{"formula": "MoP2", "sg": "Cmc21", "case": "fluorine-on-phosphorus substitution (F_P) (5-fold site), 1-in-24 replacement", "xc": "HSE06", "N(E) within ~0.4 eV of EF [states/eV per atom]": 0.220}